Simulation summary

## TiTa5Pt2 (P-4m2, tetragonal), neutral Ta-on-Ti antisite defect, 32-atom host supercell, chemical potentials taken from the elemental phases
r²SCAN results
energy of formation: 0.56 eV

## AgCuAl3 (I4mm, tetragonal), neutral vacant Ag site, 45-atom host supercell, chemical potentials taken from the elemental phases
PBEsol results
energy of formation: 0.55 eV

## AsS (P212121), neutral As interstitial, 32-atom cell, As-rich
r2SCAN+D3(BJ) results
remark: doubtful: it includes the strain energy of another functional's geometry
energy of formation: 0.88 eV

## CaRh3Ga2 (P6/mmm, hexagonal), neutral vacant Rh site, 36-atom host supercell, chemical potentials taken from the elemental phases
LDA results
remark: doubtful: it includes the strain energy of another functional's geometry
energy of formation: 1.34 eV

## Y3Cu2In3 (P31m), neutral In vacancy, 24-atom cell, from the pure elements
HSE06 results
remark: doubtful: it includes the strain energy of another functional's geometry
energy of formation: 1.96 eV

## Na2TlAs (P2_1/m, monoclinic), neutral H interstitial, 32-atom host supercell, chemical potentials taken from the elemental phases
r²SCAN results
energy of formation: 0.75 eV

## Ir3RhIn4 (I4/mmm, tetragonal), neutral Rh-on-In antisite defect, 32-atom host supercell, chemical potentials taken from the elemental phases
r2SCAN+SOC results
remark: doubtful: it includes the strain energy of another functional's geometry
energy of formation: 1.21 eV

## Sn3PS4F3 (R3, rhombohedral), neutral Sn-on-S antisite defect (site 2 of 2), 33-atom host supercell, chemical potentials taken from the elemental phases
HSE06 results
remark: doubtful: it includes the strain energy of another functional's geometry
energy of formation: 2.23 eV

## Sn2GeSi9 (Pmm2), neutral Si vacancy (site 5 of 9), 48-atom cell, from the pure elements
LDA results
remark: doubtful: it includes the strain energy of another functional's geometry
energy of formation: 2.99 eV

## TaMnGa2 (P4/mmm, tetragonal), neutral Ga-on-Mn antisite defect, 32-atom host supercell, chemical potentials taken from the elemental phases
r2SCAN+rVV10 results
energy of formation: 0.25 eV

## FeTeO3F (P2_1/c, monoclinic), neutral Cu interstitial, 48-atom host supercell, chemical potentials taken from the elemental phases
r²SCAN results
remark: not the ground state; doubtful
energy of formation: 1.16 eV

## VCl3 (P-31m), neutral Cu interstitial, 24-atom cell, V-rich
MS1 results
remark: doubtful: it includes the strain energy of another functional's geometry
energy of formation: 1.04 eV

## HfZrCS (R3m, rhombohedral), neutral S interstitial, 28-atom host supercell, chemical potentials taken from the elemental phases
r²SCAN results
energy of formation: 5.82 eV

## Ca3Pd7Ag2 (C2/m), neutral Pd-on-Ca antisite (16-fold site), 36-atom cell, from the pure elements
HSE06 results
remark: doubtful: it includes the strain energy of another functional's geometry
energy of formation: 2.27 eV

## Mg9AgIn2 (P4/mmm, tetragonal), neutral vacant Ag site, 48-atom host supercell, chemical potentials taken from the elemental phases
LDA results
remark: doubtful: it includes the strain energy of another functional's geometry
energy of formation: 1.16 eV

## CsScHgF6 (P312, trigonal), neutral Cs interstitial, 27-atom host supercell, chemical potentials taken from the elemental phases
r²SCAN results
energy of formation: -2.33 eV